DFT results

Calculations on Sr2NiZn7 (P-4m2) with r²SCAN yield a hyperbolic window width of 0.00 eV and an average imaginary part of the interband relative permittivity (800–2500 nm) of 39. Calculations on Sc₃CoRu₂Ga₃ (P6̄2m, hexagonal) with r²SCAN yield a hyperbolic window width of 0.00 eV and an average imaginary part of the interband relative permittivity (800–2500 nm) of 49. With r²SCAN, we obtain for Zr2Mn2In (Cmmm) a hyperbolic window width of 0.00 eV and an average imaginary part of the interband relative permittivity (800–2500 nm) of 32. With r²SCAN, we obtain for Sr₃Ag₄In₂ (C2/m, monoclinic) a hyperbolic window width of 0.00 eV and an average imaginary part of the interband relative permittivity (800–2500 nm) of 38. Calculations on Mg₃Pd₂ (R3̄, rhombohedral) with r²SCAN yield a hyperbolic window width of 0.00 eV and an average imaginary part of the interband relative permittivity (800–2500 nm) of 32. With r²SCAN, we obtain for Ta₅Mo₄Pd (P4/mmm, tetragonal) a hyperbolic window width of 0.00 eV and an average imaginary part of the interband relative permittivity (800–2500 nm) of 55. Calculations on Y₅In₂Ga₂ (Cmce, orthorhombic) with r²SCAN yield a hyperbolic window width of 0.00 eV and an average imaginary part of the interband relative permittivity (800–2500 nm) of 36. With r²SCAN, we obtain for MgAg₂In₂ (P3̄m1, trigonal) a hyperbolic window width of 0.00 eV and an average imaginary part of the interband relative permittivity (800–2500 nm) of 19. Calculations on Ca₂Rh₅SnSi₂ (P4/mbm, tetragonal) with r²SCAN yield a hyperbolic window width of 0.00 eV and an average imaginary part of the interband relative permittivity (800–2500 nm) of 30. Calculations on TaNi₂Pt (I4̄m2, tetragonal) with r²SCAN yield a hyperbolic window width of 0.00 eV and an average imaginary part of the interband relative permittivity (800–2500 nm) of 19. With r²SCAN, we obtain for Mg₆Pt₅Au (Cmmm, orthorhombic) a hyperbolic window width of 0.00 eV and an average imaginary part of the interband relative permittivity (800–2500 nm) of 22. Calculations on CuAl (Pnma) with r²SCAN yield a hyperbolic window width of 0.00 eV and an average imaginary part of the interband relative permittivity (800–2500 nm) of 30. Calculations on YMg₅Ir₂ (Immm, orthorhombic) with r²SCAN yield a hyperbolic window width of 0.00 eV and an average imaginary part of the interband relative permittivity (800–2500 nm) of 37. With r²SCAN, we obtain for RbCu4P2 (R-3m) a hyperbolic window width of 1.07 eV and an average imaginary part of the interband relative permittivity (800–2500 nm) of 3.6. Calculations on Ca4ZnAl3 (Pmm2) with r²SCAN yield a hyperbolic window width of 0.00 eV and an average imaginary part of the interband relative permittivity (800–2500 nm) of 28. With r²SCAN, we obtain for Mn₃Cu₄Ge₂ (P6̄2m, hexagonal) a hyperbolic window width of 0.00 eV and an average imaginary part of the interband relative permittivity (800–2500 nm) of 48. Calculations on TiPd₃In₂ (P4/mmm, tetragonal) with r²SCAN yield a hyperbolic window width of 0.28 eV and an average imaginary part of the interband relative permittivity (800–2500 nm) of 34. With r²SCAN, we obtain for PtCuZn₂ (Pmmn, orthorhombic) a hyperbolic window width of 0.00 eV and an average imaginary part of the interband relative permittivity (800–2500 nm) of 36. With r²SCAN, we obtain for Ti₄PdCu (P4/mmm, tetragonal) a hyperbolic window width of 0.00 eV and an average imaginary part of the interband relative permittivity (800–2500 nm) of 43. Calculations on BaAu₂Ga (Pmmn, orthorhombic) with r²SCAN yield a hyperbolic window width of 0.00 eV and an average imaginary part of the interband relative permittivity (800–2500 nm) of 31. Calculations on Zr2PdZn3 (Fmmm) with r²SCAN yield a hyperbolic window width of 0.00 eV and an average imaginary part of the interband relative permittivity (800–2500 nm) of 38. Calculations on Pd₄SnSb (C2/m, monoclinic) with r²SCAN yield a hyperbolic window width of 0.00 eV and an average imaginary part of the interband relative permittivity (800–2500 nm) of 31. With r²SCAN+rVV10, we obtain for MgBi₂ (I4/mmm, tetragonal) a hyperbolic window width of 0.00 eV and an average imaginary part of the interband relative permittivity (800–2500 nm) of 22. With r²SCAN, we obtain for La₂Cu₂Zn₃ (C2/m, monoclinic) a hyperbolic window width of 0.00 eV and an average imaginary part of the interband relative permittivity (800–2500 nm) of 52.